compound	symmetry	system	functional	result	experimental value
α-cristobalite SiO₂	No. 92	Zn dopant on a Si site, 1 in 8	PBEsol+D3(BJ)	computed widest gap near the Fermi level 4.845 eV; computed gap between filled and empty levels 0.051 eV	undoped SiO2 (phase not stated): band gap 9.0 eV (300 K)
LiBr	F-43m	Te substituting for Br, 1 in 27	HSE	computed widest gap near the Fermi level 3.164 eV; computed gap between filled and empty levels 1.209 eV; net spin moment of the cell 1 μB; largest spin moment on one atom 0.552 μB	undoped LiBr (rock salt, Fm-3m): band gap 7.6 eV (mostly low-temperature values)